Calculated properties

Q: What does RPBE at r2SCAN's lattice give for the complex formed by a magnesium-on-silicon substitution and a hafnium-on-silicon substitution in beta-trisilicon tetranitride (-1 charge state, slightly distorted from Cs to C1 symmetry)?
A: The mean Mg–N distance (defect Mg to 3 N neighbours) is 1.918 Å.